[LDA] triiron aluminide (Fe3Al) in Fm-3m, #225, -3.6% uniaxial strain along [111], other dimensions held (remark: doubtful): magnetocrystalline anisotropy (positive for an easy axis) = 0.017 meV/atom, magnetocrystalline anisotropy per volume (positive for an easy axis) = 0.259 MJ/m³, orbital moment of the most magnetic element = 0.015 μB, energy relative to the unstrained cell = 22.47 meV/atom, uniaxial stress, positive in tension = -20.21 GPa; vs measured: unstrained Fe3Al (Fm-3m): magnetic anisotropy constant = -0.008 MJ/m³ (298 K, annealed, fully ordered, 13.9 wt% Al)